Computed values

Al1 Fe2 Ir2 Sn1 Ti2 (P-4m2, No. 115), -3% uniaxial strain along [110] | HISS (remark: doubtful: the cells may be in different spin or electronic states, so their differences needn't come from the stated change) | largest spin moment on one atom 0.930 μB | energy relative to the unstrained cell 9.310 meV/atom | uniaxial stress, positive in tension -10.97 GPa
Mg4NiO5 (C2/m), spins parallel | DD-RSH-CAM | largest spin moment on one atom 1.813 μB
Cl6 Cs1 Ni1 Rh1 (P-31m, No. 162), +4.5% shear strain between [11-20] and [1-100] | DFT-HSE06 | largest spin moment on one atom 1.511 μB
Cs1 F5 Mn1 Rb1 (Pmmm, No. 47) | DFT-PBEsol | largest spin moment on one atom 3.643 μB | magnetocrystalline anisotropy (positive for an easy axis) -0.068 meV/atom | magnetocrystalline anisotropy per volume (positive for an easy axis) -0.549 MJ/m³ | orbital moment of the most magnetic element -0.006 μB
Al1 Cr1 (Pm-3m, No. 221) | DFT-HSE06 | largest spin moment on one atom 3.616 μB
Ni1 O4 V1 (C2/m, No. 12), +1.5% uniaxial strain along [010] | DFT-HSE06 | largest spin moment on one atom 0.934 μB
InNiF6 (R-3), spins alternating (10-11) planes | DFT-HSE06 | largest spin moment on one atom 0.835 μB
Cr1 K2 O9 Si3 (P1, No. 1) | PBE+U | largest spin moment on one atom 2.120 μB
Ge8 H24 N6 Ni1 O4 (P-1, No. 2) | HSE06+SOC | largest spin moment on one atom 1.653 μB | largest orbital moment on one atom, in size 0.141 μB
Al2 Ge1 Mn1 (Cmcm, No. 63), spins alternating (100) planes | PBEsol+SOC | largest spin moment on one atom 0.970 μB | largest orbital moment on one atom, in size 0.017 μB | energy relative to the ferromagnetic start -14.32 meV per Mn atom
MgZrCoIn (F-43m), on the lattice of MgZrIrIn | mTASK (remark: doubtful) | largest spin moment on one atom 1.595 μB
O6 Ta1 Ti2 (P-31m, No. 162), P-31m order with 67% unlike pairs | DFT-HSE06 | largest spin moment on one atom 0.416 μB
Ag2 Cu1 F4 (Cmce, No. 64) | mTASK | largest spin moment on one atom 0.747 μB
cubic perovskite SRO | DFT-HSE06 | largest spin moment on one atom 1.402 μB; vs measured: SrRuO3 (perovskite, Pnma): ordered moment = 1.4 μB (for Ru, neutron diffraction)
FeWO4Cl (Pmmn), spins up-down-up-down | LDA+U | largest spin moment on one atom 3.829 μB | energy relative to the parallel start -7.770 meV per Fe atom
Ba1 F6 Mn2 (P-31m, No. 162) | DFT-HSE06 | largest spin moment on one atom 4.646 μB
Mg2 Mn1 N4 Zr1 (P2/m, No. 10), on the lattice of Mg2ZrTiN4 | MS-PBEl | largest spin moment on one atom 2.889 μB
I6 K2 Na1 U1 (Fm-3m, No. 225) | DFT-HSE06 | largest spin moment on one atom 2.816 μB
GdVO4 (gadolinium vanadate) (I41/amd, No. 141), +1% uniaxial strain along [110] | DFT-HSE06 | largest spin moment on one atom 6.844 μB
As2 Mn1 Mo1 (Pmn21, No. 31), spins up-down-up-down | N12 | largest spin moment on one atom 2.184 μB | energy relative to the parallel start 140.2 meV per Mn atom
C14H20CuF12N2O2 (P2/c, No. 13) | rev-vdW-DF2+U | largest spin moment on one atom 0.646 μB
Mg1 O6 V2 Zr1 (R3, No. 146), spins ferromagnetic | mBJ | largest spin moment on one atom 1.845 μB
Cr4PdAlS8 (F-43m), spins parallel | DFT-r2SCAN | largest spin moment on one atom 2.814 μB
Cs1 F6 K1 Rh1 (P3m1, No. 156), +1.5% shear strain between [0001] and [1-100] | DFT-HSE06 | largest spin moment on one atom 0.805 μB